| formula | space group | functional | remark | ω_max(Γ) [cm-1] |
|---|---|---|---|---|
| Rh7Zn intermetallic | #225 | HSE06 | without LO-TO splitting | 258 |
| CaCu2S3SeSi | #8 | PBEsol | without LO-TO splitting | 509 |